Simulation summary

| crystal | case | theory | result |
|---|---|---|---|
| yttrium-doped Hf0.5Zr0.5O2 in the polar Pca2_1 phase, Y on 6.25% of cation sites with compensating V_O on 1.56% of O sites | (111) epitaxial film, 0% biaxial strain, alloy modeled by one Hf15Zr15Y2O63 SQS | r²SCAN+rVV10 | mean Z* of Y 3.97 e; mean Z* of Hf 5.21 e; mean Z* of Zr 5.29 e; mean Z* of O -2.63 e |
| FE-phase ZrO2 (Pca21) with [Y] = 6.25% of cation sites, compensating [V_O] = 1.56% of O sites and the dopants filling consecutive cation c-planes one by one | no external stress, supercell composition Zr30Y2O63 | r²SCAN+rVV10 | mean Z* of Y 3.97 e; mean Z* of Zr 5.35 e; mean Z* of O -2.68 e |
| Y/Ta co-substituted ZrO2 (monoclinic, P21/c) with cation fractions of 6.25% and 6.25%, respectively | film constrained in plane to the (001) net of the polar phase, biaxially strained by 0%, own lowest-energy orientation, alloy modeled by one Zr28Y2Ta2O64 SQS | r²SCAN+rVV10 | mean Z* of Y 3.99 e; mean Z* of Zr 5.30 e; mean Z* of Ta 6.31 e; mean Z* of O -2.64 e |
| yttrium-doped HfO2 in the polar Pca2_1 phase, Y on 6.25% of cation sites with compensating V_O on 1.56% of O sites | (111) epitaxial film, -3% biaxial strain, alloy modeled by one Hf30Y2O63 SQS | r²SCAN+rVV10 | mean Z* of Y 3.98 e; mean Z* of Hf 5.17 e; mean Z* of O -2.59 e |